Calculated properties

| Crystal | Symmetry | Case | Functional | Remark | Result |
|---|---|---|---|---|---|
| F on Se's site in free-standing monolayer GeSe (puckered) | - | - | r²SCAN+rVV10 | not checked against measurements | formation energy when neutral (from F2 gas and solid Se) -1.44 eV |
| amorphous indium-gallium oxide (1:5 In:Ga) | - | O atom (bonded to 1 In and 2 Ga; 2.89 Å from the defect) at interstitial H (charge -1; as a hydroxyl; nearest metals Ga at 2.5 Å, Ga at 2.6 Å, Ga at 2.8 Å, Ga at 3.0 Å and Ga at 3.2 Å) | LAK on r²SCAN geometries | such values missed their lab check; a learned potential made the glass; metals trap two of the electrons, and in HSE06 such forms are almost never as stable as charge +1; includes a lasting rearrangement of the glass | quadrupole coupling C_Q of ¹⁷O -4.55 MHz |
| AuAl2 | Fm-3m | Pt on Au's site | DFT-r2SCAN | not checked against measurements | solution energy (against bulk Pt and bulk Au) -1.58 eV |
| Al(CH3)BrCl adsorbed on Al-terminated D023-ZrAl3(110) | - | - | detailed balance with unit sticking on optB88-vdW//rev-vdW-DF2 | the same calculation in rev-vdW-DF2 missed its lab check on binding energies | log10 of the desorption rate constant in s⁻¹ (200 °C) -3.0; log10 of the desorption rate constant in s⁻¹ (300 °C) 0.5; log10 of the desorption rate constant in s⁻¹ (400 °C) 2.9 |
| hydrogen-occupied oxygen vacancy (one H) in a-In-Si-Zn-O, metal atomic ratio In:Si:Zn = 3:1:2 | - | -1 charge state, H–In bond lengths 1.78 Å and 2.36 Å, shortest H···O distance 2.52 Å | DFT-r2SCAN | a learned potential made the glass; this method's wavenumbers just missed their lab check | highest harmonic wavenumber of H 1556 cm-1; Bader charge of H -0.44 e |
| HfSiO4 | I41/amd | interstitial Pd | DD-RSH-CAM | a lower state may be missing; less sure for a partly filled d or f shell; the carriers may be the host's own; a charge may not be stable; this method missed its lab check | transition level above valence band (-2/-4) 8.12 eV; transition level below conduction band (-2/-4) 0.78 eV |
| amorphous indium-gallium oxide (1:1 In:Ga) | - | In atom (bonded to 6 O at 2.09 to 2.51 Å), defect-free quenched configuration #8 | LAK on r²SCAN geometries | such values missed their lab check, which had only other elements; a learned potential made the glass; the sign means little, as η is near 1 | quadrupole coupling C_Q of ¹¹⁵In 188 MHz |
| amorphous gallium-zinc oxide (2:1 Ga:Zn) | - | O atom (bonded to 2 Ga and 1 Zn; 2.85 Å from the defect) at an O vacancy holding one H (charge +1; as H on metal; the missing O was bonded to 3 Ga; nearest metals Ga at 1.7 Å, Ga at 2.1 Å, Ga at 3.0 Å, Ga at 3.0 Å and Zn at 3.1 Å) | HSE06 on r²SCAN geometries | such values missed their lab check; a learned potential made the glass | quadrupole coupling C_Q of ¹⁷O -4.83 MHz |
| α-Al₂O₃ | R3̄c, rhombohedral | vanadium on the Al site, in the q = +2 charge state | PBEsol (partly with r²SCAN force constants) + T-matrix | not checked against measurements; the defect's scattering is probably a little low; a charged defect's resonance can depend on the cell's size | lowest resonant phonon-scattering frequency (sharp or broad, from the scattering phase shifts) 5.9 THz |
| CHCN adsorbed on Al-terminated NiAl(100) | - | - | rev-vdW-DF2 | - | shortest bond from adsorbate C to surface Al 2.17 Å; shortest bond from adsorbate N to surface Al 2.07 Å; C-H bond length within the adsorbate 1.09 Å; C-C bond length within the adsorbate 1.34 Å; C-N bond length within the adsorbate 1.23 Å |
| monoclinic HfO₂ | - | Ti on the Hf site neighboring the O vacancy, O sublattice position coordinated by 3 Hf atoms, mean separation 2.08 Å, total spin magnetization 0 μB (charge state +2), 1 μB (charge state +1) | DFT-HSE06 | such values missed their lab check | relaxation energy (charge +2, from the geometry of charge +1) 1.04 eV; Huang Rhys factor (charge +2, from the geometry of charge +1) 20; effective phonon energy (charge +2, along the +2/+1 configuration coordinate) 47 meV; relaxation energy (charge +1, from the geometry of charge +2) 1.04 eV; Huang Rhys factor (charge +1, from the geometry of charge +2) 20; effective phonon energy (charge +1, along the +2/+1 configuration coordinate) 45 meV |
| wurtzite AlN with Zn on 12.5% of the cation sites and Ge on 12.5% of the cation sites | - | stress-free, one quasi-random Al36Zn6Ge6N48 cell, lowest unconstrained path found for polarization reversal in 48 formula units | r²SCAN+rVV10 | not checked against measurements | switching barrier 89.4 meV per formula unit |
| gas-phase formation of Mo(NH₂)₃Cl and HCl from Mo(NH₂)₂Cl₂ and NH₃ by protonolysis | - | - | collision-limit rate theory on PW6B95-D3(BJ)//ωB97X-D3(BJ) | the same calculation in ωB97M-V missed its lab check on rates; no saddle was found, and the real rate may be far lower; the pair may be trapped as a complex | log10 of an upper bound on the rate constant in cm³ molecule⁻¹ s⁻¹ (100 °C, high-pressure limit) -20.6; log10 of an upper bound on the rate constant in cm³ molecule⁻¹ s⁻¹ (200 °C, high-pressure limit) -18.2; log10 of an upper bound on the rate constant in cm³ molecule⁻¹ s⁻¹ (300 °C, high-pressure limit) -16.6; log10 of an upper bound on the rate constant in cm³ molecule⁻¹ s⁻¹ (400 °C, high-pressure limit) -15.5 |
| Mg in place of one Ni atom 1.7 Å below the ferromagnetic Ni(100) surface | - | - | r²SCAN+rVV10 on rescaled rev-vdW-DF2 geometries | the same calculation in rev-vdW-DF2 missed its lab check on pure metals | substitution energy (Mg taken from solid Mg, Ni returned to ferromagnetic solid Ni) 0.10 eV; segregation energy (from the like site 5.2 Å deep, negative if this site is favored) 0.04 eV |
| Cu on Si's site near the interface of pseudomorphic Si0.75Ge0.25 on Si(001) | - | 2.0 Å into Si from interface 1, 4-fold Si-coordinated site | DFT-HSE06 | one site in one model | net spin moment (charge state +1) 0.00 μB; length of the Cu atom's shortest bond, to Si (charge state +1) 2.319 Å; intrinsic atomic orbital (IAO) charge of the Cu atom (charge state +1) 0.64 e |
| As₂Se₃ with an amorphous structure | - | one NH3 molecule | transition-state theory on r²SCAN on r²SCAN+rVV10 geometries | not checked against measurements; a learned potential made the glass; may hold only below about 10^4 Pa; uncertain by an order of magnitude or more; a real film may be far more permeable; in some cells one of the path's saddles is unconfirmed, so the barrier may be too low, or a lower path may be missing | log10 of the permeability in mol/(m s Pa) (dilute gas, 25 °C, median over 5 cells) -27.0 |
| amorphous Si3N4 with 4.3 NH2 and 4.3 NH per nm² | - | band of the Si-N stretch of NH2 bonded to Si (the lower in wavenumber of 2 such; 2 modes per cell) at the reacting site after the step N-H* + SiMe3(NMe2) → N-SiMe3* + HNMe2, 1.2 nm² cell | DFT-PBEsol | such values missed their lab check in r2SCAN+rVV10; one small patch, and a learned potential made the glass; the product may have lower forms | harmonic wavenumber (intensity-weighted mean) 786 cm-1 |
| LaF₃(0001) | - | ligand transfer F* + CF3COOH → CF3COO* + HF, which hands CF3COO to a top La atom (originally bonded to 9 F), surface unit cell of 1.33 nm² | RPBE//r²SCAN+rVV10 | not checked against measurements | adsorption energy before reaction (negative if bound) -0.03 eV; reaction energy (from the separated reactants to the separated products) 0.45 eV; reaction energy (from the separated reactants to the adsorbed products, before desorption) 0.16 eV; desorption energy of the gaseous product 0.28 eV |
| subsurface nitrogen occupying an interstitial position in Rh(100) | - | 10.4 N/nm² adlayer (6 per cell), weakest-bound atom placed in its most stable position at most 2.15 Å beneath the surface, all others adsorbed | rev-vdW-DF2 | a whole plane shifted sideways, so it may depend on the slab's size; metastable, as a structure with one of the layer's atoms under the surface lies lower | largest displacement of a host atom (in the cell, from all its N atoms together) 0.97 Å; strain energy of the host lattice (in the cell, from all its N atoms together) 4.45 eV |
| reaction Al(Me-amd)* → Al* + Me-amd* on Al-terminated Ni2Al3(10-11) | - | Me-amd: N,N'-dimethylacetamidinate | r²SCAN+rVV10//rev-vdW-DF2 | the same calculation in rev-vdW-DF2 missed its lab check | activation barrier from the adsorbed reactant 0.81 eV |
| amorphous HfAl2O5 | - | one N2 molecule, at one cell's bottleneck, in a ring of 4 Al, 1 Hf and 5 O atoms, centred 1.92 Å from the nearest atom of the undisturbed glass, closest contact N to Hf 2.29 Å | rev-vdW-DF2 on r²SCAN+rVV10 geometries | not checked against measurements; a learned potential made the glass; for the intact gas, which may also react with the glass | barrier to permeation (highest point of the easiest path through the glass, relative to the free gas) 4.29 eV |
| monoclinic Ga₂O₃ | - | Al on the Ga site neighboring Zn on the Ga site, charge +1, spin 1, on the Ga site with 4 O at a mean 1.84 Å and the Ga site with 6 O at a mean 2.00 Å, about C1 symmetry, nucleus: O with 3 Ga at 1.87 to 2.03 Å, 3.91 Å from the atom with the most spin | DFT-HSE06 | - | principal ¹⁷O hyperfine value (smallest in size) -7.51 MHz; principal ¹⁷O hyperfine value (middle in size) -7.60 MHz; principal ¹⁷O hyperfine value (largest in size) -70.8 MHz; core-polarization part of the isotropic ¹⁷O hyperfine coupling 18.0 MHz |
| bare (110)-oriented tungsten surface | - | surface W atom (bonded to 10 W, and to 2 C and W of the adsorbate; level with the adsorbate-free surface's top heavy atom) beside the adsorbed product of the step W(CO)5* → W(CO)4* + CO* (earlier: W(CO)6 dissociates at its bond to CO), surface concentration Γ = 0.88 nm⁻² | RPBE ΔSCF on r²SCAN+rVV10 geometries | its lab check passed, but had no case like this; the product may have lower forms | core-level W 4f7/2 binding energy (from the Fermi level, calibrated to one measured line) 31.23 eV; core-level W 4f7/2 binding-energy shift (relative to the substrate's own line) -0.16 eV |
| Ir(C₂H₄)₂(acac)/SiH₄ thermal ALD process for Ir on Ir(100) | - | doses: 10 Pa for 2 s then 100 Pa for 10 s, with 5 s purges, acac: acetylacetonate | a mean-field microkinetic model on r²SCAN+rVV10//rev-vdW-DF2 (worse than guessing on published processes) | this model missed its lab check; the precursor already loosens a ligand as it lands; the model has no sink for the precursor's carbon, so any that stays limits growth; no growth of Ir, with solid Si favoured; that may be false, as this functional puts deposition too far uphill | net Ir growth per cycle (200 °C) 0.00 atoms/nm²; net Ir growth per cycle (300 °C) 0.00 atoms/nm²; net Ir growth per cycle (400 °C) 0.00 atoms/nm² |